Computed values

With DFT-PBEsol, we obtain for BaSbAs2 in C2/m (at 1 GPa) a volume per atom of 27.9 Å³ per atom.

Calculations on SrIn in Cmcm with r2SCAN+D3(BJ)-ATM yield a volume per atom of 34.6 Å³ per atom.